Sr2BiF2 (I4/mmm), neutral Bi vacancy, 25-atom cell / DFT (PBEsol) / density of states within about 0.4 eV of the Fermi level 0.210 states/eV per atom
PtPd4Ni4 (I4/mmm), neutral v_Ni center, cell size N_atoms = 27 / DFT-LDA / density of states within about 0.4 eV of the Fermi level 1.594 states/eV per atom / spin polarisation near the Fermi level -45.21 % / net spin moment of the cell 12.6 μB / largest spin moment on one atom 0.811 μB
HfNb2TiO8 (Pm), Se_O center (site 1 of 8), substitution level 1/16 / mBEEF (remark: doubtful: the average over energy may be far from the value at the Fermi level itself, and can even change the other way) / density of states within about 0.4 eV of the Fermi level 0.257 states/eV per atom
Ba2Au4In3Sb (C222), Pb_In center (5-fold site), substitution level 1/9 / r2SCAN meta-GGA / density of states within about 0.4 eV of the Fermi level 0.498 states/eV per atom